First-principles data

Formula  Symmetry  Case  Theory  Energy relative to the unstrained structure [meV per atom]  Shear component of the stress tensor [GPa]
Ag4PdNiSn2  P-4m2  +4.5% shear strain between [001] and [110]  GGA-PBE  5.174  2.000